DFT results

| compound | space group | case | functional | remark | result |
|---|---|---|---|---|---|
| Ca2Rh3Zn | R-3m | neutral Ca vacancy, 24-atom cell | r2SCAN meta-GGA | - | mean outward NN displacement Δr around the defect -0.039 Å; maximum change in position of a host atom 0.610 Å |
| HfRuPtSi2 | I-4m2 | neutral Ru-on-Pt antisite, 45-atom cell | r2SCAN meta-GGA | - | mean outward NN displacement Δr around the defect -0.064 Å; maximum change in position of a host atom 0.079 Å |
| In3NAsSb | #8 | neutral indium vacancy defect (site 1 of 3), supercell of 36 atoms | r2SCAN meta-GGA | doubtful: the result may have an error that comes from the set-up or the analysis | mean outward NN displacement Δr around the defect -0.140 Å |
| Hf3Rh2NiGa2Al | #8 | neutral hafnium vacancy defect (site 2 of 2), supercell of 27 atoms | r2SCAN meta-GGA | - | mean outward NN displacement Δr around the defect -0.061 Å; maximum change in position of a host atom 0.290 Å |
| Sc4MoAl3 | #139 | neutral scandium vacancy defect, supercell of 32 atoms | r2SCAN meta-GGA | doubtful: the result may have an error that comes from the set-up or the analysis | mean outward NN displacement Δr around the defect -0.170 Å |
| Ti2ZnGa | #123 | neutral zinc vacancy defect, supercell of 32 atoms | r2SCAN meta-GGA | - | mean outward NN displacement Δr around the defect -0.016 Å; maximum change in position of a host atom 0.055 Å |
| PbCdOCl2 | #14 | neutral cadmium-on-lead antisite, supercell of 40 atoms | HSE06 hybrid DFT | - | mean outward NN displacement Δr around the defect 0.045 Å; maximum change in position of a host atom 0.630 Å |
| TiAl6 | #12 | neutral aluminum vacancy defect (next to 10 Al and 2 Ti), supercell of 56 atoms | r2SCAN meta-GGA | - | mean outward NN displacement Δr around the defect -0.015 Å; maximum change in position of a host atom 0.051 Å |
| ZrCu6Ga6 | #12 | neutral copper vacancy defect (site 1 of 2), supercell of 26 atoms | r2SCAN meta-GGA | - | mean outward NN displacement Δr around the defect -0.061 Å; maximum change in position of a host atom 0.132 Å |
| Pd3Ni | #123 | neutral palladium vacancy defect (next to 4 Ni and 8 Pd), supercell of 32 atoms | r2SCAN meta-GGA | - | mean outward NN displacement Δr around the defect -0.050 Å; maximum change in position of a host atom 0.064 Å |
| SrAg2InGa | Imm2 | neutral Ag-on-In antisite, 25-atom cell | r2SCAN meta-GGA | - | mean outward NN displacement Δr around the defect -0.068 Å; maximum change in position of a host atom 0.119 Å |
| Hf2Zr2SnS10 | #2 | neutral tin-on-zirconium antisite, supercell of 30 atoms | r²SCAN+D3(BJ) | - | mean outward NN displacement Δr around the defect 0.000 Å; maximum change in position of a host atom 0.172 Å |
| CaRhZn | #12 | neutral rhodium-on-zinc antisite, supercell of 36 atoms | r2SCAN meta-GGA | - | mean outward NN displacement Δr around the defect 0.028 Å; maximum change in position of a host atom 0.084 Å |
| PdSe | #160 | neutral palladium-on-selenium antisite, supercell of 30 atoms | r2SCAN meta-GGA | - | mean outward NN displacement Δr around the defect 0.054 Å; maximum change in position of a host atom 0.160 Å |
| Pd9AuSn2 | #123 | neutral gold-on-tin antisite, supercell of 24 atoms | r2SCAN meta-GGA | - | mean outward NN displacement Δr around the defect 0.009 Å; maximum change in position of a host atom 0.024 Å |
| YbMgGe | Pnma | neutral Ge vacancy, 24-atom cell | r2SCAN meta-GGA | - | mean outward NN displacement Δr around the defect 0.010 Å; maximum change in position of a host atom 0.083 Å |
| NpIr2Si2 | #129 | neutral iridium vacancy defect (4-fold site), supercell of 40 atoms | DFT (PBEsol) | not the ground state | mean outward NN displacement Δr around the defect -0.169 Å; maximum change in position of a host atom 0.176 Å |
| TaWMo3N5 | P3m1 | neutral Ta vacancy, 40-atom cell | r2SCAN meta-GGA | - | mean outward NN displacement Δr around the defect 0.062 Å; maximum change in position of a host atom 0.127 Å |
| HfV3C4 | R-3m | neutral V vacancy (site 1 of 2), 32-atom cell | r2SCAN meta-GGA | - | mean outward NN displacement Δr around the defect 0.051 Å; maximum change in position of a host atom 0.070 Å |
| Sc4GeS2 | #11 | neutral scandium-on-germanium antisite, supercell of 28 atoms | r2SCAN meta-GGA | - | mean outward NN displacement Δr around the defect 0.187 Å; maximum change in position of a host atom 0.395 Å |
| Ba2FeTaO6 | #123 | neutral oxygen vacancy defect (next to 1 Fe and 1 Ta), supercell of 30 atoms | r2SCAN meta-GGA | not the ground state | mean outward NN displacement Δr around the defect -0.002 Å; maximum change in position of a host atom 0.152 Å |
| BaCuN | #2 | neutral nitrogen vacancy defect (site 2 of 2), supercell of 36 atoms | r2SCAN meta-GGA | - | mean outward NN displacement Δr around the defect -0.048 Å; maximum change in position of a host atom 0.126 Å |
| Y4Ag3Ga | #166 | neutral silver vacancy defect (site 1 of 2), supercell of 32 atoms | r2SCAN meta-GGA | - | mean outward NN displacement Δr around the defect -0.022 Å; maximum change in position of a host atom 0.040 Å |
| Ag2ZnCl4 | #82 | neutral silver-on-zinc antisite, supercell of 35 atoms | r2SCAN meta-GGA | - | mean outward NN displacement Δr around the defect 0.143 Å; maximum change in position of a host atom 0.762 Å |
| ordered Ga0.6Al0.4P0.6Sb0.4 | #8 | neutral phosphorus-on-aluminum antisite, supercell of 30 atoms | r2SCAN meta-GGA | - | mean outward NN displacement Δr around the defect 0.040 Å; maximum change in position of a host atom 0.246 Å |
| Pd8Ge | I4/mmm | neutral Ge-on-Pd antisite (next to 2 Ge and 10 Pd), 27-atom cell | r2SCAN meta-GGA | - | mean outward NN displacement Δr around the defect -0.028 Å; maximum change in position of a host atom 0.381 Å |
| TiSbTe | #12 | neutral antimony vacancy defect, supercell of 30 atoms | r2SCAN meta-GGA | - | mean outward NN displacement Δr around the defect -0.022 Å; maximum change in position of a host atom 0.637 Å |
| SnGe5Te6 | Pm | neutral Te vacancy (site 3 of 4), 24-atom cell | r2SCAN meta-GGA | - | mean outward NN displacement Δr around the defect -0.786 Å; maximum change in position of a host atom 3.495 Å |
| MgY2Pd3Al4 | #115 | neutral yttrium vacancy defect, supercell of 40 atoms | r2SCAN meta-GGA | - | mean outward NN displacement Δr around the defect -0.037 Å; maximum change in position of a host atom 0.211 Å |
| CuSbF6 | #148 | neutral antimony-on-copper antisite, supercell of 32 atoms | r2SCAN meta-GGA | - | mean outward NN displacement Δr around the defect -0.138 Å; maximum change in position of a host atom 0.355 Å |
| TiSn3S6Se2 | #164 | neutral sulfur vacancy defect (site 1 of 3), supercell of 36 atoms | rVV10 | - | mean outward NN displacement Δr around the defect 0.054 Å; maximum change in position of a host atom 0.690 Å |
| ZrSi2C3 | Pmm2 | neutral C-on-Si antisite (site 3 of 3), 24-atom cell | r2SCAN meta-GGA | - | mean outward NN displacement Δr around the defect -0.250 Å; maximum change in position of a host atom 0.294 Å |